Computed values

[PBEsol ΔSCF on r2SCAN+rVV10 geometries] hydroxylated α-cristobalite SiO2(101) (single silanols, 4.9 OH/nm²), N atom (in C7H20HfN3; bonded to 2 C and Hf; one of 2 alike) of the adsorbed product of the step O-Hf(NEtMe)3* + MeNH2 → O-Hf(NHMe)(NEtMe)2* + HNEtMe (earlier: Hf(NEtMe)4 binds at O-H and loses NEtMe as HNEtMe), adsorbed at an areal density of 0.61/nm² (remark: its lab check passed, but had no case like this; the product may have lower forms): N 1s XPS binding energy referred to the vacuum level of the surface before adsorption and calibrated to a single measured peak = 402.99 eV
[PBEsol ΔSCF on r2SCAN+rVV10 geometries] bare C54-TiSi2(001), N atom (bonded to C and N, and to Ti of the surface) of intact adsorbed benzotriazole, coverage 0.64 per nm² (remark: its lab check passed, but had no case like this; the thin slab distorts; the surface is metastable, as it has a lower form): N 1s XPS peak position on a Fermi-referenced binding-energy scale calibrated with one measured line = 399.22 eV
[r2SCAN ΔSCF on r2SCAN+rVV10 geometries] OH- and NH-covered beta-phase Si3N4(0001) (6.0 and 6.0 per nm², respectively), N atom (in C6H18HfN3; bonded to 2 C and Hf; one of 3 alike) of the adsorbed product of the step O-H* + Hf(NMe2)4 → O-Hf(NMe2)3* + HNMe2, adsorbed at an areal density of 0.67/nm² (remark: its lab check passed, but had no case like this; the surface is metastable, as it has a lower form; the product may have lower forms): N 1s XPS binding energy referred to the vacuum level of the surface before adsorption and calibrated to a single measured peak = 403.29 eV, nitrogen 1s core-electron binding energy shift (ΔCEBE) from the same level in the substrate = 0.46 eV, ΔBE_initial(N 1s) vs. substrate peak = 0.00 eV, N 1s final-state shift vs. the substrate line = 0.46 eV
[RPBE ΔSCF on r2SCAN+rVV10 geometries] θ-TaN(0001), with a full layer of NH in the places of the next N, surface N atom (bonded to H and 3 Ta; level with the surface's top heavy atom; one of 12 alike) (remark: its lab check passed, but had no case like this; an idealized termination; the slab is probably too thin, so it may be 0.4 eV off): N 1s XPS peak position on a Fermi-referenced binding-energy scale calibrated with one measured line = 396.46 eV, nitrogen 1s core-electron binding energy shift (ΔCEBE) from the same level in the substrate = -1.56 eV
[r2SCAN ΔSCF on r2SCAN+rVV10 geometries] bare (10-10) face of AlN, surface N atom (bonded to H and 3 Al; level with the adsorbate-free surface's top heavy atom) beside reacted MeOH (split into CH3O (on Al) and H (on N)), adsorbed at an areal density of 1.08/nm² (remark: its lab check passed, but had no case like this; other products may be lower): N 1s XPS binding energy referred to the vacuum level of the surface before adsorption and calibrated to a single measured peak = 402.16 eV, nitrogen 1s core-electron binding energy shift (ΔCEBE) from the same level in the substrate = 1.05 eV, ΔBE_initial(N 1s) vs. substrate peak = 0.27 eV, N 1s final-state shift vs. the substrate line = 0.78 eV
[PBEsol ΔSCF on r2SCAN+rVV10 geometries] bare (100) face of TiN, surface N atom (bonded to 5 Ti, and to C of the adsorbate; 0.3 Å above the adsorbate-free surface's top heavy atom) beside intact adsorbed CF3COOH, adsorbed at an areal density of 0.86/nm² (remark: its lab check passed, but had no case like this; at best metastable, as a reacted form is lower): N 1s XPS peak position on a Fermi-referenced binding-energy scale calibrated with one measured line = 397.85 eV, nitrogen 1s core-electron binding energy shift (ΔCEBE) from the same level in the substrate = 0.41 eV
[r2SCAN ΔSCF on r2SCAN+rVV10 geometries] Si(100)-(2×1), with one NH2 and one H on each dimer, and every NH2 on the same side of the row, surface N atom (bonded to 2 H and Si, and to Al of the adsorbate; donating an H bond to N; 0.1 Å below the adsorbate-free surface's top heavy atom) beside intact adsorbed AlCl3, coverage 0.85 per nm² (remark: its lab check passed, but had no case like this): N 1s XPS binding energy referred to the vacuum level of the surface before adsorption and calibrated to a single measured peak = 403.76 eV
[r2SCAN ΔSCF on r2SCAN+rVV10 geometries] bare W(110), N atom (bonded to 4 W of the surface) of reacted NO (split into N (on W) and O (on W)), coverage 0.88 per nm² (remark: its lab check passed, but had no case like this; other products may be lower): N 1s XPS peak position on a Fermi-referenced binding-energy scale calibrated with one measured line = 396.65 eV
[r2SCAN ΔSCF on r2SCAN+rVV10 geometries] amorphous InGaZnO4 bearing 6.9 OH groups per square nanometer, N atom (in a molecule with no bond to the surface; bonded to 2 C and Si; accepting an H bond from O) of intact adsorbed SiMe3(NMe2), adsorbed at an areal density of 0.86/nm² (remark: its lab check passed, but had no case like this; one small patch, and a learned potential made the glass; the surface is metastable, as it has a lower form): N 1s XPS binding energy referred to the vacuum level of the surface before adsorption and calibrated to a single measured peak = 403.63 eV
[r2SCAN ΔSCF] TaN(001)/amorphous HfO2/TaN(001), mean line of the regular N atoms inside the electrode in a stack (remark: one small model of the interface): Fermi-level-referenced N 1s binding energy (calibrated with one measured line) = 397.88 eV
[RPBE ΔSCF on r2SCAN+rVV10 geometries] bare (110) face of NiAl, N atom (bonded to 2 H and C, and to Al of the surface) of intact adsorbed tBuNH2, adsorbed at an areal density of 1.08/nm² (remark: its lab check passed, but had no case like this): N 1s XPS peak position on a Fermi-referenced binding-energy scale calibrated with one measured line = 399.87 eV
[r2SCAN ΔSCF on r2SCAN+rVV10 geometries] Ru(0001), with a quarter layer of O in hcp hollows (2×2), N atom (bonded to 2 H and C, and to Ru of the surface; donating an H bond to O) of intact adsorbed aniline, coverage 0.99 per nm² (remark: its lab check passed, but had no case like this): N 1s XPS peak position on a Fermi-referenced binding-energy scale calibrated with one measured line = 399.94 eV
[RPBE ΔSCF on r2SCAN+rVV10 geometries] gaseous pentakis(dimethylamido)tantalum (Ta(NMe2)5), N atom (bonded to 2 C and Ta; N-C 1.44 to 1.45 Å, N-Ta 2.03 Å; one of 4 alike), isolated molecule (remark: its lab check passed, but lacked some of these elements): vacuum-referenced N 1s core-level binding energy calibrated against one experimental peak = 402.69 eV, N 1s chemical shift referenced to the nitrogen atom bonded to 3 H in the free NH3 molecule = -2.83 eV
[HSE06 ΔSCF] Si(001)/nitrided SiO2/HfO2 stack, N atom (bonded to 1 Si at 1.70 Å and 2 Hf at 2.04 to 2.05 Å; 0.2 Å into the amorphous SiO2 from the SiO2/HfO2 interface nearest the channel's lower face) in a stack (remark: atoms' shifts narrowly missed their lab check; one small model of the interface): N 1s peak position in binding energy (zero at the Si VBM, one-point experimental calibration) = 395.89 eV
[HSE06 ΔSCF] SiO2/Al0.25Ga0.75N (polar faces), mean line of the regular N atoms inside the Al0.25Ga0.75N in a stack (remark: one small model of the interface): nitrogen 1s core-electron binding energy (ref. Al0.25Ga0.75N VBM, single-line experimental calibration) = 394.99 eV
[PBEsol ΔSCF on r2SCAN+rVV10 geometries] aminated monoclinic HfO2(001) (bridging NH2: 3.8 nm⁻², bridging OH: 3.8 nm⁻²), surface N atom (bonded to 2 H and Hf, and to C of the adsorbate; 1.2 Å above the adsorbate-free surface's top heavy atom) beside intact adsorbed acetic acid, adsorbed at an areal density of 0.95/nm² (remark: its lab check passed, but had no case like this; the surface is metastable, as it has a lower form; at best metastable, as a reacted form is lower; a bond of the surface opens): N 1s XPS binding energy referred to the vacuum level of the surface before adsorption and calibrated to a single measured peak = 404.52 eV
[PBEsol ΔSCF on r2SCAN+rVV10 geometries] bare alpha-Al2O3 (0001), N atom (in H8NSi3; bonded to 3 Si, and to Al of the surface) of reacted trisilylamine (split into H8NSi3 (on Al and O) and H (on Al)), adsorbed at an areal density of 0.73/nm² (remark: its lab check passed, but had no case like this; other products may be lower): N 1s XPS binding energy referred to the vacuum level of the surface before adsorption and calibrated to a single measured peak = 402.78 eV
[RPBE ΔSCF on r2SCAN+rVV10 geometries] gaseous tetrakis(dimethylamido)hafnium (Hf(NMe2)4), N atom (bonded to 2 C and Hf; one of 4 alike), free molecule (remark: its lab check passed, but lacked some of these elements): vacuum-referenced N 1s core-level binding energy calibrated against one experimental peak = 402.90 eV, N 1s chemical shift referenced to the nitrogen atom bonded to 3 H in the free NH3 molecule = -2.62 eV
[HSE06 ΔSCF on r2SCAN+rVV10 geometries] hydroxylated wz-ZnO(0001) (5.6 μ-OH nm⁻²), N atom (in C6H18N3Zr; bonded to 2 C and Zr, and to Zn of the surface; one of 2 alike) of the adsorbed product of the step O-H* + Zr(NMe2)4 → O-Zr(NMe2)3* + HNMe2, adsorbed at an areal density of 0.92/nm² (remark: its lab check passed, but had no case like this; the slab has an unscreened polarization field; the slab's own field lowers the top's lines by roughly 0.2 eV against the substrate's; the product may have lower forms): N 1s XPS binding energy referred to the vacuum level of the surface before adsorption and calibrated to a single measured peak = 400.90 eV
[PBEsol ΔSCF on r2SCAN+rVV10 geometries] bare Cu(111), N atom (bonded to H, C and N) of intact adsorbed 1,2,4-triazole, coverage 1.14 per nm² (remark: its lab check passed, but had no case like this): N 1s XPS peak position on a Fermi-referenced binding-energy scale calibrated with one measured line = 401.34 eV
[HSE06 ΔSCF on r2SCAN+rVV10 geometries] bare (100) face of MgO, N atom (bonded to 3 H, and to Mg of the surface) of intact adsorbed NH3, adsorbed at an areal density of 0.71/nm²: N 1s XPS binding energy referred to the vacuum level of the surface before adsorption and calibrated to a single measured peak = 405.32 eV
[r2SCAN ΔSCF on r2SCAN+rVV10 geometries] bare RuAl(110), N atom (bonded to H and 2 C, and to Ru of the surface) of intact adsorbed HNEtMe, coverage 1.00 per nm² (remark: its lab check passed, but had no case like this): N 1s XPS peak position on a Fermi-referenced binding-energy scale calibrated with one measured line = 400.03 eV
[r2SCAN ΔSCF on r2SCAN+rVV10 geometries] bare Mo(110), N atom (bonded to 2 C and Si, and to Mo of the surface) of intact adsorbed SiMe3(NEt2), coverage 0.89 per nm² (remark: its lab check passed, but had no case like this): N 1s XPS peak position on a Fermi-referenced binding-energy scale calibrated with one measured line = 399.34 eV
[r2SCAN ΔSCF on r2SCAN+rVV10 geometries] bare (111)-oriented iridium surface, N atom (in C2H6NSi; bonded to 2 C and Si) of reacted SiH3(NMe2) (split into C2H6NSi (on Ir) and 3 × H (on Ir)), adsorbed at an areal density of 0.98/nm² (remark: its lab check passed, but had no case like this; other products may be lower): N 1s XPS peak position on a Fermi-referenced binding-energy scale calibrated with one measured line = 398.59 eV
[r2SCAN ΔSCF on r2SCAN+rVV10 geometries] H/Si0.5Ge0.5(100)-(2×1) with two H per dimer, one on each atom, N atom (in N2, which has no bond to the surface; bonded to N; one of 2 alike) of reacted N2O (split into N2 (with no bond to the surface) and O (on Si)), adsorbed at an areal density of 0.82/nm² (remark: one random arrangement of the alloy; other products may be lower; less sure, as electrons probably drifted into a level that the hole pulls down; a charge-transfer final state, so the main line may lie higher): N 1s XPS binding energy referred to the vacuum level of the surface before adsorption and calibrated to a single measured peak = 405.79 eV
[PBEsol ΔSCF on HSE06 geometries] Al2O3 on Si3N4 (both amorphous), mean line of the regular N atoms inside the amorphous Si3N4 in a stack (remark: one small model of the interface): N 1s photoelectron binding energy E_b (from the a-Si3N4 valence-band top, scale anchored to one experimental line) = 396.90 eV
[PBEsol ΔSCF on r2SCAN geometries] TiN(001)–amorphous Ta2O5–TiN(001) junction with O added at an areal density of 5.2 nm⁻², mean line of the regular N atoms inside the electrode in a stack (remark: one small model of the interface): Fermi-level-referenced N 1s binding energy (calibrated with one measured line) = 397.47 eV
[PBEsol ΔSCF on HSE06 geometries] amorphous Al2O3 on amorphous InGaZn4O7, added N atom (bonded to 1 H at 1.00 Å, 1 Ga at 1.88 Å, 1 Al at 1.90 Å and 1 Zn at 1.95 Å; 0.4 Å into the amorphous Al2O3 from the interface) at an O vacancy with added NH (charge 0; at the interface) in a stack (remark: atoms' shifts narrowly missed their lab check; one small model of the interface; includes a wider rearrangement of the stack; atoms move off their sites): N 1s photoelectron binding energy E_b (from the a-InGaZn4O7 valence-band top, scale anchored to one experimental line) = 396.03 eV